According to GLLB-SC, tetragonal MgF2 has a theoretical E_g (direct) of 12.63 eV. As measured, MgF2 (P42/mnm) has an optical gap of 11.8 eV (single crystal). At the PBEsol level, K3AuO [Pm-3m] (-0.5% biaxial strain in the (001) plane) shows a theoretical E_g (direct) of 0.511 eV. At the PBE0 level, half-Heusler TiNiGe [F-43m] (at 3 GPa) shows a theoretical E_g (direct) of 2.537 eV. According to PBEsol, Li2CN2 [I4/mmm] (uniaxial strain ∥ [001]: +2%) has a theoretical E_g (direct) of 3.684 eV.